| Formula | Case | Method | Remark | Result |
|---|---|---|---|---|
| reaction HI* → H* + I* on Mo(110) precovered with 1.1 PhMe per nm² | lateral cell area: 1.75 nm² | optB88-vdW//rev-vdW-DF2 | not checked against measurements | energy of reaction with all species adsorbed separately -2.55 eV |
| reaction Ni(iPr-amd)* + H* → Ni* + HiPr-amd* on Ni/Si-terminated NiSi(010) (axes b < a < c) | HiPr-amd: N,N'-diisopropylacetamidine, iPr-amd: N,N'-diisopropylacetamidinate | rev-vdW-DF2 | this method puts whole depositions too far uphill | energy of reaction with all species adsorbed separately 0.31 eV |
| amorphous GeSe | reaction Ge-Se + HCl → Ge-Cl + H-Se of one molecule with one Ge-Se bond, lowest found in a search over such bonds | rev-vdW-DF2 on r2SCAN+rVV10 geometries | the same calculation in r2SCAN+rVV10 missed its lab check on reaction energies; a learned potential made the glass | overall reaction energy from the free gas molecule and guest-free glass to the product (negative if downhill) -0.05 eV |
| reaction HI* + O* → OH* + I* on Sc/Si-terminated ScSi(010) (axes c < a < b) | - | optB88-vdW//rev-vdW-DF2 | not checked against measurements | energy of reaction with all species adsorbed separately -2.27 eV |
| adsorbed SiHCH3 splitting into adsorbed CH3 and SiH on tetragonal MoSi2(110) with Mo/Si termination | - | RPBE//rev-vdW-DF2 | not checked against measurements | energy of reaction with all species adsorbed separately 0.79 eV |
| surface step H2* → 2 H* over Al-terminated RuAl(100) carrying 5.6 I per nm² | lateral cell area: 1.07 nm² | RPBE//rev-vdW-DF2 | not checked against measurements; a stray imaginary mode, so a lower structure may lie near | energy of reaction with all species adsorbed separately -0.12 eV |
| reaction SiH3CH3* → CH3* + SiH3* on Ni-terminated δ-Ni2Si(100) (axes b < a < c) precovered with 2.9 CH2CHCH2 per nm² | lateral cell area: 1.05 nm² | optB88-vdW//rev-vdW-DF2 | not checked against measurements; the layer rearranges into a higher form than its reference, and a lower one may exist | energy of reaction with all species adsorbed separately 0.41 eV |
| elementary step Zr(CH3O)(CH3)* → Zr(CH3)* + CH3O* over silicon-terminated ZrSi2(021) indexed with c < a < b | - | rev-vdW-DF2 | this method puts whole depositions too far uphill | energy of reaction with all species adsorbed separately 0.15 eV |
| CHCCCHCHO(ads) → CHCCCHCO(ads) + H(ads) on the Rh(100) surface | - | optB88-vdW//rev-vdW-DF2 | not checked against measurements | energy of reaction with all species adsorbed separately -0.32 eV |
| the reaction Ta((CH3)3CN)(HN(CH3)2)(N(CH3)2)2(NH2)* → Ta((CH3)3CN)(N(CH3)2)2(NH2)* + HN(CH3)2* on N-terminated ε-TaN(10-11) | - | RPBE//rev-vdW-DF2 | this method puts whole depositions too far uphill | energy of reaction with all species adsorbed separately -2.35 eV |
| phosphosilicate glass with one P to eight Si (modelled as Si32P4O74) | reaction P-O + CH3OH → P-OCH3 + H-O of one molecule with one P-O bond, at one 1.58 Å bond picked for a low transition state, with the attacked P bonded to 4 O, and the leaving O to 1 P and 1 Si at an angle of 137° to the bond | r2SCAN on r2SCAN+rVV10 geometries | the same calculation in r2SCAN+rVV10 missed its lab check on reaction energies; the glass is a bond-switching model | overall reaction energy from the free gas molecule and guest-free glass to the product (negative if downhill) 0.00 eV |
| H loss from adsorbed CoH(PF3)4 to give Co(PF3)4* and H* on the Co/Si termination of CoSi(100) after preadsorption of 5.1 P atoms nm⁻² | lateral cell area: 1.56 nm² | rev-vdW-DF2 | this method puts whole depositions too far uphill; the surface itself rearranges | energy of reaction with all species adsorbed separately 0.43 eV |
| the reaction SiHCl3* → SiHCl2* + Cl* on Ru/Si-terminated CsCl-type RuSi(110) precovered with 2.1 tmm per nm² | 0.97 nm² cell, tmm: trimethylenemethane | optB88-vdW//rev-vdW-DF2 | not checked against measurements; it may split as it lands | energy of reaction with all species adsorbed separately -1.16 eV |
| NiCl2(10-14) facet | ligand transfer Cl* + Sn(acac)2 → acac* + SnCl(acac), which hands acac to a top Ni atom (originally bonded to 5 Cl), A = 1.44 nm² per surface cell | rev-vdW-DF2//r2SCAN+rVV10 | not checked against measurements | reaction energy ΔE = E(separated products) − E(separated reactants) -0.20 eV |
| surface reaction SiH2OCH(CH3)2* → CH3CH(CH3)O* + SiH2* on C54 TiSi2(131) (Si/Ti termination, a < b < c setting) | - | r2SCAN+rVV10//rev-vdW-DF2 | not checked against measurements | energy of reaction with all species adsorbed separately -0.32 eV |
| dissociation of adsorbed SiH4 into adsorbed SiH3 and H on Si-precovered Ru(10-15) (5.9 Si atoms per nm²) | lateral cell area: 1.35 nm² | optB88-vdW//rev-vdW-DF2 | not checked against measurements; it may split as it lands | energy of reaction with all species adsorbed separately -0.98 eV |
| Pt(CO)* → Pt* + CO* (PtSi(011), b < a < c, Si-terminated, precovered with 15.8 Si nm⁻²) | lateral cell area: 1.58 nm² | optB88-vdW//rev-vdW-DF2 | this method puts whole depositions too far uphill; the surface itself rearranges; the search may have missed a lower arrangement of the layer | energy of reaction with all species adsorbed separately 0.51 eV |
| Hf2Si2O5N2 (amorphous) | reaction Hf-N + HCl → Hf-Cl + H-N of one molecule with one Hf-N bond, cleavage of one 2.12 Å bond selected for a low-lying TS, attacked Hf coordinated to 3 O and 2 N, departing N to 1 Si and 2 Hf at 99° and 135° relative to the cleaved bond | r2SCAN+rVV10 | this method missed its lab check on reaction energies; a learned potential made the glass; the search is unsure in glasses with a metal; the attacked bond doesn't fully break | overall reaction energy from the free gas molecule and guest-free glass to the product (negative if downhill) -0.07 eV |
| Ge monolayer on Si(001)-(2×1), bare except at the reaction site | reaction SiH2Cl* → SiHCl* + H* (decomposition of an adsorbed fragment; the group's H moves to a surface Ge atom that is two bonds from its site) at the two atoms of one dimer (Ge-SiH2Cl and Ge-Cl), lateral cell area of 2.36 nm² | rev-vdW-DF2//r2SCAN+rVV10 | not checked against measurements; the reference surface relaxed to a lower form | reaction energy 1.12 eV; reaction energy to the product, at the best site found -0.12 eV |
| elementary step HCN* → CH* + N* on N-covered Ir(111) with 3.9 preadsorbed N atoms per nm² | lateral cell area: 1.03 nm² | RPBE//rev-vdW-DF2 | not checked against measurements | energy of reaction with all species adsorbed separately -0.12 eV |
| fluorinated β-Ga2O3(010), with 11.6 F per nm² | ligand transfer F* + SiF3Cl → Cl* + SiF4, which hands Cl to a top Ga atom (originally bonded to 3 F and 2 O), 1.37 nm² cell | HSE06-D3(BJ)//r2SCAN+rVV10 | not checked against measurements; the ligand ends on another atom; the surface is metastable, as it has a lower form | energy of the separated products relative to the most strongly bound state found 0.52 eV |
| (2×1) reconstruction of clean Si(001) | reaction Ge2H6(g) → Ge2H5* + H* (dissociative adsorption) at facing atoms of two dimer rows (bare Si and bare Si), lateral cell size 2.36 nm² | rev-vdW-DF2//r2SCAN+rVV10 | not checked against measurements; a state with two lone dangling bonds may have a lower, spin-polarized form | E(product) − E(separated reactants) -2.16 eV |
| reaction Pt(CH3)3(Cp)* + O* → Pt(CH2)(CH3)2(Cp)* + OH* on Pt(111) | - | optB88-vdW//rev-vdW-DF2 | this method puts whole depositions too far uphill; an adsorbate's ring lies on the surface, and has nearly left its metal | energy of reaction with all species adsorbed separately -1.50 eV |
| GaP(110) (clean surface) | etch step *PH2 + *PH → *P + PH3(g) (PH3 forming from PH2 and a neighbouring PH; once the site has reacted with 3 HBr), 1.25 nm² slab model | RPBE//r2SCAN+rVV10 | not checked against measurements; the initial surface may have a lower form; the product's form varies between like surfaces | rxn energy (to sep. products) 0.88 eV; ΔE to the adsorbed products, before desorption 0.99 eV |
| loss of one I atom from adsorbed HfNI2 to the Hf/N-terminated HfN(100) surface, leaving HfNI* and I* | - | r2SCAN+rVV10//rev-vdW-DF2 | this method puts whole depositions too far uphill | energy of reaction with all species adsorbed separately 0.23 eV |
| bare (-111) surface of monoclinic HfO2 | reaction ZrCp(NMe2)3 → Zr(C5H5)(NMe2)2* + NMe2* (dissociative adsorption), lateral cell area of 1.31 nm² | rev-vdW-DF2//r2SCAN+rVV10 | not checked against measurements | E(product) − E(separated reactants) -2.78 eV |
| ligand-loss step Al(N(CH3)2)3Cl(ad) → Al(N(CH3)2)2Cl(ad) + N(CH3)2(ad) on the Al-terminated Ni2Al3(10-11) slab | - | rev-vdW-DF2 | this method puts whole depositions too far uphill | energy of reaction with all species adsorbed separately -0.97 eV |
| reaction C2H4* → 2 CH2* on Al/Cu-terminated θ-CuAl2(101) | - | r2SCAN+rVV10//rev-vdW-DF2 | not checked against measurements | energy of reaction with all species adsorbed separately 0.13 eV |
| the reaction Mo(NH3)P(PF3)3* → Mo(NH3)P(PF3)2* + PF3* on Mo/N-terminated β-Mo2N(001) | - | RPBE//rev-vdW-DF2 | this method puts whole depositions too far uphill | energy of reaction with all species adsorbed separately -0.83 eV |
| the reaction Al(C2H5)3F* → Al(C2H5)2F* + C2H5* on Al-terminated D023-ZrAl3(110) | - | rev-vdW-DF2 | this method puts whole depositions too far uphill | energy of reaction with all species adsorbed separately -0.41 eV |
| Si2H6* → SiH3SiH2* + H* on the Si-terminated NiSi2(111) surface with 1.7 PF3/nm² preadsorbed | lateral cell area: 1.15 nm² | rev-vdW-DF2 | not checked against measurements; an adsorbed state may be short-lived | energy of reaction with all species adsorbed separately -0.85 eV |
| Ni(111) with 1.2 F per nm² on its terrace | etch step *Ni + *F → NiF(g) (the Ni is an adatom, and takes F from the terrace), 0.83 nm² cell | rev-vdW-DF2//r2SCAN+rVV10 | not checked against measurements | surface reaction energy before product desorption -0.16 eV |